Calculated properties

substitutional P on Si sites at the Σ11 (113)[1-10] STGB in fluorite CoSi2 (segregant areal density 1.07 nm^-2) was studied in DFT-r2SCAN, where its shortest P–Co interatomic distance equals 2.16 angstrom, its shortest P–Si interatomic distance equals 2.18 angstrom and its segregation-induced normal expansion of the grain boundary, relative to the undecorated boundary equals -0.01 angstrom.